[HSE] diamond cubic Si (Fd-3m), vacancy of Si next to a vacancy of Si, charge +1, spin 1/2, about C2h symmetry, nucleus: Si with 4 Si at 2.34 to 2.38 Å, 3.86 Å from the atom with the most spin, mean of 4 alike (remark: the ground state is unsure; not the lowest state that a search found; the isotropic part lacks core polarization): ²⁹Si principal hyperfine coupling constant (smallest in magnitude) = -16.5 MHz, ²⁹Si A-tensor principal component of second-largest magnitude = -17.0 MHz, largest-magnitude principal value of the ²⁹Si hyperfine tensor = -21.5 MHz